LDA+U gives ordered K0.5Rb1.5NiO2 (Amm2) a largest spin moment on one atom of 1.316 μB. PET-OMat-S (machine-learned potential) gives Si4CGe3 (Amm2) (+0.8% uniaxial strain along [010]) a volume of 18.7 Å³ per atom. SevenNet-l3i5 (machine-learned potential) predicts that Zn3SSeTe (P3m1) (+1.5% biaxial strain in the (11-20) plane) has a volume of 24.8 Å³ per atom. GGA-PBEsol gives ZrTi4N5 (I4/m) (+2% biaxial strain in the (001) plane, other dimensions held) a calculated band gap of 0.00 eV. WC predicts that cubic Ba2BiTaO6 (Fm-3m) (remark: doubtful: it includes the strain energy of another functional's geometry) has a formation energy of -2.57 eV per atom. rev-vdW-DF2 predicts that the copper oxide CuO (P4/nmm) has a density of states within about 0.2 eV of the Fermi level of 0.491 states/eV per atom and a mean Fermi velocity of 4.840 10⁵ m/s. r²SCAN gives GeSi3C3Sn (P3m1) a density of states within about 0.2 eV of the Fermi level of 0.125 states/eV per atom. WC gives In5Sn (R32) (remark: doubtful: it includes the strain energy of another functional's geometry) a formation energy of 0.03 eV per atom. HSEsol gives InBGaAl2N5 (R3m) a calculated band gap of 2.21 eV. GGA-PBEsol gives ordered W0.5Mo0.5N (P-3m1) (-0.5% biaxial strain in the (0001) plane) a volume of 9.9 Å³ per atom. GGA-PBE gives Nb10Cr3Si (P63/mmc) a lattice constant a of 8.196 Å and a lattice constant c of 8.275 Å. SevenNet-0 (machine-learned potential) predicts that AuGaSSe (I2_12_12_1) (remark: doubtful: it relaxed to a cell whose proportions differ from the given one's by over 8%) has a bulk modulus of 53 GPa. SevenNet-0+D3(BJ) (machine-learned potential) gives the lutetium niobium oxide LuNbO4 (P2_1) a volume of 11.7 Å³ per atom. r2SCAN0 predicts that the calcium magnesium hydride CaMg3H8 (Immm) has a calculated band gap of 4.88 eV. PBE+U gives the gadolinium manganese germanide Gd3Mn2Ge3 (Cmcm) a largest spin moment on one atom of 7.040 μB. rev-vdW-DF2 gives ordered W0.25Mo0.75S0.75Se1.25 (P3m1) (remark: doubtful: the gap is so narrow that the bands may be inverted) an electron effective mass of 0.65 electron masses.